Simulation summary

compound	symmetry	theory	bulk modulus B [GPa]
MgZr₂Al₃	R-3m	DFT-r2SCAN	106
BaRhSiN	P4/nmm	DFT-r2SCAN	107
Rb₃K₂TlBr₆	C2/m	r2SCAN+rVV10	17
YbAuIn	P-62m	DFT-r2SCAN	74
Mg₂ZnAs₂	P3m1	DFT-r2SCAN	63
Ti2MoC2	C2/m	DFT-r2SCAN	196
YMgInAl	Pmmm	DFT-r2SCAN	63
NbNiRuGa	I-4m2	DFT-r2SCAN	221